Computed values

ZnO:Ti (P63mc, [Ti] = 2.6×10²¹ cm⁻³, 6.25% of Zn sites), periodic neutral dopants, r2SCAN lattice of the undoped material, dopant site symmetry m, SOC not included / r²SCAN (remark: not checked against measurements; another form is close in energy, and other methods may prefer it) / magnetic moment per dopant 1 μB / magnetic moment on Ti 0.87 μB / magnetic moment on Ti's neighbors 0.00 μB
monoclinic gallium(III) oxide, Ag replacing Ga, charge -2, on the Ga site with 6 O at 1.94 to 2.07 Å, atom: Ga with 6 O at 1.87 to 2.10 Å, 3.1 Å from the defect / PBEsol ΔSCF on r2SCAN geometries (remark: such values missed their lab check, which had only other elements) / core-level Ga 2p binding-energy shift (relative to the same site in the perfect crystal) -0.90 eV / core-level Ga 2p binding-energy shift (relative to the mean over Ga's sites in the perfect crystal) -0.97 eV
zirconium mononitride (Fm-3m), P interstitial, most stable site: P substituting for N with the N atom pushed out, P with 1 N neighbours, N atoms relaxed off their lattice sites, relative to gaseous P2 / r²SCAN (remark: not checked against measurements) / solution energy (without zero-point energy) 4.74 eV / solution energy (with zero-point energy) 4.80 eV
gaseous Mg(OH)(OtBu), name: (tert-butoxo)(hydroxo)magnesium / binary-encounter-Bethe (BEB) theory on G0W0 levels//ωB97X-D3(BJ) (remark: not checked against measurements) / total electron-impact ionization cross section at 10 eV 0.0800 Å² / total electron-impact ionization cross section at 12 eV 0.647 Å² / total electron-impact ionization cross section at 15 eV 2.57 Å² / total electron-impact ionization cross section at 20 eV 6.72 Å² / total electron-impact ionization cross section at 30 eV 12.6 Å² / total electron-impact ionization cross section at 50 eV 17.4 Å²
Cl_O in amorphous In-Zn oxide (In:Zn = 1:3), site average / HISS (remark: a learned potential made the glass; not checked against measurements; some sites trap no further electrons; some of its traps are shallow in r2SCAN, and may ionise in a larger cell) / transition level below conduction band (+1/-1) -1.09 eV
amorphous In-Ga-O with In:Ga = 1:2, Ga atom (bonded to 4 O; 3.49 Å from the defect) at interstitial H (charge -1; as a hydroxyl; nearest metals Ga at 2.5 Å, Ga at 2.6 Å, In at 2.9 Å, In at 3.1 Å and Ga at 3.3 Å) / r²SCAN (remark: not checked against measurements; a learned potential made the glass; it may ionize in a larger cell; metals trap two of the electrons, and in HSE06 such forms are almost never as stable as charge +1; without the cell's charged background, about 0.2 eV higher per unit of positive charge; with the core hole its sign may differ) / initial-state Ga 1s binding-energy shift (relative to its element's mean in the defect-free film) 0.03 eV / initial-state Ga 1s binding-energy shift (relative to the same atom without the defect) 0.04 eV
the reaction MoCp(CO)2(NO)* → Mo(CO)2(NO)* + (Cp)* on Mo(321) precovered with 10.8 H per nm², 1.67 nm² cell / harmonic transition-state theory on optB88-vdW//rev-vdW-DF2 (remark: the same calculation in rev-vdW-DF2 missed its lab check on clean surfaces' barriers; an adsorbed state may be short-lived; the barrier may be far too high, as the path may not begin at the reactant's lowest pose; only an estimate, as no saddle converged; may be too fast, as any rise to the separated fragments isn't counted) / log10 of the forward rate constant in s⁻¹ (200 °C) -15.5 / log10 of the forward rate constant in s⁻¹ (300 °C) -10.4 / log10 of the forward rate constant in s⁻¹ (400 °C) -6.9
HZO (Pc), S replacing O, O position, neighbour shell 2 Hf + 2 Zr averaging 2.19 Å, spin moment 0 μB at q = +4, 1 μB at q = +3, metastable at q = +3 / HISS (remark: it has rearranged away from the named sites; one charge is never the lowest (negative U); an unsure charge correction; this method missed its lab check) / transition level above valence band (+4/+3) 3.57 eV / transition level below conduction band (+4/+3) 2.93 eV